Computed values

With r²SCAN, we obtain for Zr$_2$N in P$\bar{3}$m1, trigonal an E$_f$ of -1.35 eV/atom. Calculations on ordered Rb$_{0.5}$Cs$_{0.5}$ScSe$_2$ in P$\bar{6}$m2, hexagonal with r²SCAN yield an E$_f$ of -1.86 eV/atom. With HSE, we obtain for W5MoAl2 in P-4m2 an E$_f$ of -0.09 eV/atom. Calculations on Ga$_2$AgLiSe$_4$ in I$\bar{4}$, tetragonal with DFT-LDA yield a CBM effective mass of 0.13 mₑ. Calculations on WYBaKO$_6$ in F$\bar{4}$3m, cubic with PET-OMAD-S (machine-learned potential) yield an average volume per atom of 14.3 A^3/atom. Calculations on Zr2S3Se in C2/m with rVV10 yield an average volume per atom of 24.5 A^3/atom. With HSE03, we obtain for FeCu$_2$Br$_4$ in I$\bar{4}$2m, tetragonal a magnetic moment per atom of 0.00 μB/atom. Calculations on CuPtMoTi in Pmmm, orthorhombic with r²SCAN yield an electron-phonon mass enhancement parameter λ of 0.445 and a conduction-electron mean free path at 300 K of 5.695 nm. Calculations on CaMg$_3$ in Pm$\bar{3}$m, cubic (at the lattice parameters of Mg$_3$Y) with DFT-LDA (remark: doubtful) yield an average Fermi velocity of 6.832 10⁵ m/s. Calculations on Mg4Sc4ZnNi in Cmmm with GGA-PBEsol yield an elastic Debye temperature θ$_D$ of 353.4 K. Calculations on CaSeO$_4$ in I4$_1$/amd, tetragonal with GW (G0W0 from HSE06) yield a calculated minimum direct energy gap of 7.620 eV. With MACE-MPA-0 (machine-learned potential), we obtain for MgHfZnGa in Pmmm (+2.25% biaxial strain in the (010) plane, other dimensions held) (remark: without LO-TO splitting) a maximum zone-center phonon frequency (no LO-TO splitting) of 232 cm-1. Calculations on InAl2As3 in P3m1 with r2SCAN-L yield a calculated minimum direct energy gap of 1.144 eV. Calculations on Al$_2$RhV$_5$ in P$\bar{4}$m2, tetragonal with MACE-MPA-0 (machine-learned potential) yield a bulk modulus of 143 GPa. With r2SCAN+rVV10, we obtain for GaNiV$_4$C$_2$ in P$\bar{6}$m2, hexagonal an average volume per atom of 11.2 A^3/atom. Calculations on GaCuRhTi in F$\bar{4}$3m, cubic (-1.2% isotropic strain within the (111) plane) with rMS-RPBEl yield a density of states N(E) averaged over approximately E$_F$ ± 0.2 eV of 0.739 states/eV per atom, an average Fermi velocity of 3.100 10⁵ m/s, an energy relative to the unstrained structure of 3.448 meV per atom and a half-trace of the in-plane stress tensor (compression negative) of -3.546 GPa.